Simulation summary

Substitutional Ag in diamond-cubic germanium (at the measured lattice, charge +1, atom: Ge with 4 Ge at 2.45 to 2.48 Å, 4.0 Å from the defect) was studied in DFT-r2SCAN (remark: the ground state's spin is unsure), where its ground-state q_Bader(Ge) equals 0.01 e and its shift in the QTAIM atomic charge of Ge from its value in the defect-free crystal equals 0.01 e.